First-principles data

Crystal, Space group, Case, Functional, Result
Si2GeSn, Pm, +4.5% biaxial strain in the (010) plane, GGA-PBE, V/N 26.6 Å³ per atom
Na4AgCl5, #71, "(001) biaxial strain, ε∥ = -4.5%, ε⊥ = 0", GGA-PBEsol, ⟨dNN⟩ 2.656 Å; shortest Cl–neighbor distance in the first coordination shell 2.656 Å; maximum first-shell bond length around chlorine 2.727 Å